barium strontium cadmium phosphide (BaSrCdP2) in Cmc21, on the lattice of BaSrZnP2
functional: DFT-LDA
harmonic mean of the directional hole effective masses: 0.310 m0

Ti6Sb2O in C2/m
functional: DFT (PBEsol)
remark: without LO-TO splitting
top zone-centre optical mode: 466 cm-1

Sr2LuFeO6 in Fm-3m
functional: TM
remark: not the ground state
effective mass of electrons: 0.69 m0

strontium tin nickel fluoride (SrSn2NiF8) in P2/m
functional: HISS
magnetic moment per atom: 0.2 μB/atom